First-principles data

At the PBEsol level, W substituting for Ag in Ag2CdGeS4 (space group Pmn21) (1 in 8) shows a substitution energy of 2.68 eV.

At the r2SCAN+rVV10 level, Ag substituting for Al (site 1 of 2) in D022 TaAl3 (space group I4/mmm) (1 in 27) shows a substitution energy of 1.37 eV.

At the r²SCAN level, Sb substituting for Se in MnAgIn2Se4 (space group I-42m) (1 in 16) shows a substitution energy of 0.60 eV.

At the r²SCAN level, Sb on the Sn site in trigonal La3RhAl3Sn2 (space group P31m) (site fraction 1/6) shows a substitution energy of -0.52 eV.

At the r²SCAN level, Au substituting for Ge (site 2 of 3) in CaGeO3 wollastonite (space group P-1) (1 in 6) (remark: doubtful: two programs disagree under PBEsol) shows a substitution energy of 7.46 eV.

According to PBEsol, P on the Al site in chalcopyrite AgAlTe2 (site fraction 1/8) has a substitution energy of 2.45 eV.

At the PBEsol level, P on the N site (site 3 of 3) in trigonal Ti2HfCN2 (space group P-3m1) (site fraction 1/16) shows a substitution energy of 4.17 eV.

At the r²SCAN level, Cl substituting for S in AgCuHgSiS4 (space group I-4) (1 in 16) (remark: doubtful) shows a substitution energy of 0.36 eV.

According to rev-vdW-DF2, Ti on the In site in delafossite AgInO2 (site fraction 1/7) (remark: doubtful: it includes the strain energy of another functional's geometry) has a substitution energy of -3.81 eV.

At the r²SCAN level, Pd substituting for Ir (site 4 of 4) in VIr8Ni2 (space group P-1) (1 in 24) shows a substitution energy of 0.47 eV.

At the r2SCAN+SOC level, In substituting for Zn (9-fold site) in Pt2Zn3Ge2 (space group P63/mmc) (1 in 18) shows a substitution energy of 0.88 eV.

At the r²SCAN level, As on the Te site (site 1 of 3) in triclinic Sc4STe5 (space group P-1) (site fraction 1/15) shows a substitution energy of 0.78 eV.

According to r²SCAN, P substituting for As (site 1 of 2) in Cd2Sn2As3Sb (space group C2) (1 in 12) has a substitution energy of 0.08 eV.

At the PET-OMAD-S+D3(BJ) (machine-learned potential) level, Sb on the P site (site 1 of 4) in monoclinic Ga5AlP4As2 (space group Pm) (site fraction 1/8) shows a substitution energy of 0.93 eV.

According to PBEsol, P substituting for As (next to 3 Al and 1 In) in In2Al4As3Sb3 (space group P1) (1 in 6) has a substitution energy of -0.03 eV.

At the HSE06 level, Si on the Mo site in monoclinic MoAs2 (space group C2/m) (site fraction 1/12) shows a substitution energy of 3.35 eV.

At the r²SCAN level, Co on the Zn site in kesterite-type Cu2ZnGeTe4 (site fraction 1/4) shows a substitution energy of 0.91 eV.

According to r²SCAN, Sc on the Ti site in cubic Ti2Ir6B (space group Fm-3m) (site fraction 1/8) has a substitution energy of -0.61 eV.

At the r2SCAN+SOC level, Pb on the Mg site in tetragonal Ba2SrMg (space group P4/mmm) (site fraction 1/8) (remark: doubtful: it includes the strain energy of another functional's geometry) shows a substitution energy of -1.71 eV.

According to r2SCAN+SOC, Sb substituting for Sn in ScAgSn (space group P63mc) (1 in 12) has a substitution energy of -0.02 eV.

According to HSE06, Ni on the Au site (next to 1 Au, 4 Bi, 4 Cu and 1 Sn) in tetragonal Au2Cu2SnBi (space group I4mm) (site fraction 1/10) has a substitution energy of 0.12 eV.

According to r²SCAN, Al on the Cr site in trigonal Hf2CrN3 (space group P-3m1) (site fraction 1/8) has a substitution energy of -0.42 eV.

At the HSE06 level, Rb substituting for Ba in BaSr2SnN (space group P2/m) (1 in 6) shows a substitution energy of 2.34 eV.

At the r²SCAN level, Ge on the B site in hexagonal LiBC (space group P6_3/mmc) (site fraction 1/18) shows a substitution energy of 4.35 eV.

At the r2SCAN+rVV10 level, Co on the Rh site in tetragonal ScRhPtSn (space group I-4m2) (site fraction 1/8) shows a substitution energy of 1.12 eV.

At the MACE-MPA-0 (machine-learned potential) level, Gd substituting for Y (next to 2 As and 4 Se) in Y4AsSe3 (space group Pm-3m) (1 in 16) shows a substitution energy of -0.06 eV.

At the r2SCAN+SOC level, a substitutional Rh dopant in rhombohedral Bi (space group R-3m) (site fraction 1/32) (remark: doubtful: it includes the strain energy of another functional's geometry) shows a substitution energy of 1.36 eV.

According to PBEsol, W on the Y site (site 2 of 2) in hexagonal YInO3 (space group P6_3cm) (site fraction 1/6) has a substitution energy of 7.28 eV.

According to MS-PBEl, As on the Pt site in Cu3Au-type TiPt3 (site fraction 1/24) has a substitution energy of 2.55 eV.

At the r2SCAN+rVV10 level, Cl on the O site (next to 4 Mg and 2 Ni) in orthorhombic MgNiO2 (space group Pmmm) (site fraction 1/24) (remark: doubtful: it includes the strain energy of another functional's geometry) shows a substitution energy of 5.16 eV.

At the HSE06 level, Cd on the Ga site (site 4 of 4) in triclinic Ga2AsSb (space group P1) (site fraction 1/16) shows a substitution energy of 1.12 eV.

According to PBEsol, C on the B site in rhombohedral Zr2B (space group R-3m) (site fraction 1/8) has a substitution energy of 1.32 eV.